hexagonal BaAl2O4 (P63), (10-11) surface, ending in O over 2 O, from the bulk band edges by r²SCAN => VBM depth below vacuum 6.15 eV
Ba3Si4P6 (P21/m), interstitial H, in the growth that favours it most by r2SCAN with HSE06 band edges => formation energy with the Fermi level at midgap 0.85 eV